Calculated properties

1. t-phase HfO2 (P42/nmc) with 3.12% Ca (cation-site basis) and 1.56% compensating O vacancies (O-site basis), epitaxial constraint: polar phase (111), biaxial strain -1%, orientation of lowest energy for this phase, 1 SQS, Hf31CaO63: LDA (remark: the same calculation in r2SCAN+rVV10 missed its lab check; the tetragonal cell is distorted, and is tetragonal only on average) mean static relative permittivity at constant strain 28.9, out-of-plane static dielectric constant (constant strain, fourfold axis ~55° from the surface normal) 32.3, ε_min^S (static, smallest principal value) 22.7, intermediate principal clamped static permittivity ε^S 28.8, maximum principal value of the clamped static dielectric tensor (constant strain) 35.2
2. anatase TiO2 with 1 Zn for Ti and 1 W for Ti in 8 formula units, lowest arrangement found, stress-free, space group P-42m, the ideal anatase cell's axes a ≤ b, single domain at 0 K and fixed strain: r²SCAN+rVV10 with PBEsol's Born charges and ε∞ (remark: this method missed its lab check) average static permittivity ⟨ε_s⟩ 40.5, static dielectric constant ε_0 in the a direction 49.4, total (electronic + ionic) dielectric constant along b 49.4, static relative permittivity along the c axis 22.8
3. HfO2, tetragonal, S.G. P42/nmc, 12.5% of cation sites occupied by Ce, epitaxial constraint: polar phase (001), biaxial strain 0%, orientation of lowest energy for this phase, 1 SQS, Hf28Ce4O64: PBEsol (remark: the same calculation in r2SCAN+rVV10 missed its lab check; the tetragonal cell is distorted, and is tetragonal only on average) mean static relative permittivity at constant strain 38.9, ε_⊥ at constant strain (4-fold axis in-plane) 41.9, ε_min^S (static, smallest principal value) 23.4, intermediate principal clamped static permittivity ε^S 37.9, maximum principal value of the clamped static dielectric tensor (constant strain) 55.3
4. gallium- and scandium-doped Pca2_1 ZrO2 with the two dopants on 6.25% and 6.25% of the cation sites respectively and 3.12% of the O sites vacant for charge compensation, no applied stress, one SQS realization with cell contents Zr28Ga2Sc2O62: r²SCAN+rVV10 (remark: the polar phase is strongly distorted; linear only in small fields) mean static relative permittivity at constant strain 30.5, κ along the long axis a (static, fixed strain) 20.8, b-axis static k value at fixed strain 28.1, static relative permittivity ε_r along the polar c-axis at constant strain 42.5
5. calcium and tungsten co-doped Hf0.5Zr0.5O2, monoclinic P21/c polymorph, 6.25% and 6.25% of cation sites respectively, no applied stress, one SQS realization with cell contents Hf14Zr14Ca2W2O64: PBEsol mean static relative permittivity at constant strain 20.7, ε_min^S (static, smallest principal value) 16.9, intermediate principal clamped static permittivity ε^S 21.8, maximum principal value of the clamped static dielectric tensor (constant strain) 23.5
6. polar orthorhombic (Pca21) Hf0.5Zr0.5O2 with Ho on 6.25% of the cation sites and compensating vacancies on 1.56% of the O sites, stress-free, one quasi-random Hf15Zr15Ho2O63 cell: r²SCAN+rVV10 mean static relative permittivity at constant strain 22.8, κ along the long axis a (static, fixed strain) 19.8, b-axis static k value at fixed strain 24.1, static relative permittivity ε_r along the polar c-axis at constant strain 24.6
7. perovskite cell of 4 SrTiO3 units with co-substitution of 1 Sr by La and 1 Ti by Al, most stable arrangement found, (110)-oriented film, 0% in-plane biaxial strain, P1 symmetry, pseudocubic a ≤ b, monodomain, clamped-cell response at 0 K: PBEsol (remark: the same calculation in r2SCAN+rVV10 missed its lab check; for one orientation of the dopants; the cell is polar, so this may be a frozen ferroelectric's response; omits the quantum motion that keeps real SrTiO3 non-polar) average static permittivity ⟨ε_s⟩ 108, static out-of-plane permittivity 118, static dielectric constant ε_0 in the a direction 109, total (electronic + ionic) dielectric constant along b 156, static relative permittivity along the c axis 59.8
8. t-phase Hf0.5Zr0.5O2 (P42/nmc) with 6.25% Yb (cation-site basis) and 1.56% compensating O vacancies (O-site basis), no applied stress, one SQS realization with cell contents Hf15Zr15Yb2O63: LDA (remark: the same calculation in r2SCAN+rVV10 missed its lab check) mean static relative permittivity at constant strain 38.7, ε_min^S (static, smallest principal value) 22.3, intermediate principal clamped static permittivity ε^S 44.6, maximum principal value of the clamped static dielectric tensor (constant strain) 49.1
9. perovskite BaZrO3, (111) film at 0% biaxial strain, space group C2/c, pseudocubic axes a ≤ b ≤ c, single domain at 0 K and fixed strain: LDA (remark: not checked against measurements; its symmetry isn't settled) average static permittivity ⟨ε_s⟩ 49.0, static out-of-plane permittivity 47.9, static dielectric constant ε_0 in the a direction 49.8, total (electronic + ionic) dielectric constant along b 50.2, static relative permittivity along the c axis 47.1
10. tetragonal (P42/nmc) ZrO2 with S on 3.12% of the anion sites, no external stress, supercell composition Zr32O62S2: r²SCAN+rVV10 (remark: this method missed its lab check; the tetragonal cell is distorted, and is tetragonal only on average; functionals disagree widely) mean static relative permittivity at constant strain 51.4, ε_min^S (static, smallest principal value) 19.8, intermediate principal clamped static permittivity ε^S 48.9, maximum principal value of the clamped static dielectric tensor (constant strain) 85.7
11. polar Pca2₁ ZrO2 containing Ba on 3.12% of cation sites together with compensating O-site vacancies on 1.56% of O sites, (001) film, -3% biaxial strain, one Zr31BaO63 SQS: r2SCAN (remark: not checked against measurements) mean static relative permittivity at constant strain 23.7, ε_⊥ (static, normal to the film plane, fixed strain) 27.6, one third of the trace of the optical dielectric tensor 5.03, κ along the long axis a (static, fixed strain) 20.3, b-axis static k value at fixed strain 23.4, static relative permittivity ε_r along the polar c-axis at constant strain 27.6
12. polar orthorhombic (Pca21) ZrO2 with Y on 12.5% of the cation sites and compensating vacancies on 3.12% of the O sites, (111) film at 0% biaxial strain, one quasi-random Zr28Y4O62 cell: r2SCAN (remark: not checked against measurements; a more distorted form of the stress-free polar phase is lower) mean static relative permittivity at constant strain 26.2, ε_⊥ (static, normal to the film plane, fixed strain) 25.3, one third of the trace of the optical dielectric tensor 4.83, κ along the long axis a (static, fixed strain) 21.2, b-axis static k value at fixed strain 26.3, static relative permittivity ε_r along the polar c-axis at constant strain 31.2